Task: estimate the r2SCAN on HSE06 geometries result for Al(Si)–Y(Hf) in zircon-type hafnium(IV) silicate (net charge -1, electron spin 1/2, roughly Cs local symmetry).
Answer: N↑ − N↓ summed over all Al atoms -0.01 electrons, N↑ − N↓ summed over all Hf atoms -0.01 electrons, N↑ − N↓ summed over all O atoms 1.03 electrons, N↑ − N↓ summed over all Si atoms 0.00 electrons and N↑ − N↓ summed over all Y atoms -0.01 electrons

Task: estimate the r2SCAN on HSE06 geometries result for Re(Al) in aluminium nitride (charge state +2, S = 1, approximately C_3v symmetry).
Answer: N↑ − N↓ summed over all Al atoms 0.15 electrons, N↑ − N↓ summed over all N atoms 0.50 electrons and N↑ − N↓ summed over all Re atoms 1.35 electrons

Q: What does PBEsol on HSE06 geometries give for Al(Zr)–Ta(Hf) in hafnium zirconate in Pc (polar o-phase, (001) planes stacked Hf/Zr/Hf/Zr, q = +1, spin state S = 1/2, local symmetry ~C1) (remark: a lower, rearranged state exists)?
A: The N↑ − N↓ summed over all Al atoms is -0.01 electrons, the N↑ − N↓ summed over all Hf atoms is -0.01 electrons, the N↑ − N↓ summed over all O atoms is 1.02 electrons, the N↑ − N↓ summed over all Ta atoms is 0.00 electrons and the N↑ − N↓ summed over all Zr atoms is -0.01 electrons.

Q: What does DD-PBE0 on HSE06 geometries give for Mg(Al)–Zn(Al) in α-aluminium oxide in R-3c (q = +1, S = 3/2, approximately C1 symmetry)?
A: The N↑ − N↓ summed over all Al atoms is -0.06 electrons, the N↑ − N↓ summed over all Mg atoms is 0.01 electrons, the N↑ − N↓ summed over all O atoms is 2.92 electrons and the N↑ − N↓ summed over all Zn atoms is 0.14 electrons.

Task: estimate the HSE06 result for Al(Ti)–F(O) in tetragonal strontium titanium oxide (charge: +1 e, spin: 1/2, site: O (coordination 4 Sr + 2 Ti, d_avg = 2.49 Å), approx. symmetry: C1) (remark: some of the distortion may be the host's own).
Answer: N↑ − N↓ summed over all Al atoms -0.01 electrons, N↑ − N↓ summed over all F atoms 0.00 electrons, N↑ − N↓ summed over all O atoms 1.05 electrons, N↑ − N↓ summed over all Sr atoms -0.01 electrons and N↑ − N↓ summed over all Ti atoms -0.03 electrons

Q: What does r2SCAN on HSE06 geometries give for Al on Ti's site next to Y on Ti's site in anatase TiO2 in I41/amd (charge -1, spin 1/2, about Cs symmetry) (remark: this charge is never the stable one)?
A: The N↑ − N↓ summed over all Al atoms is -0.01 electrons, the N↑ − N↓ summed over all O atoms is 1.04 electrons, the N↑ − N↓ summed over all Ti atoms is -0.03 electrons and the N↑ − N↓ summed over all Y atoms is 0.00 electrons.

Q: What does PBEsol on HSE06 geometries give for Al(In)–Al(In) in bixbyite indium sesquioxide (defect charge +1, S = 1/2, In positions (6 × O, d_avg = 2.18 Å) and (6 × O, d_avg = 2.19 Å), ~C1 point symmetry)?
A: The N↑ − N↓ summed over all Al atoms is -0.01 electrons, the N↑ − N↓ summed over all In atoms is 0.00 electrons and the N↑ − N↓ summed over all O atoms is 1.01 electrons.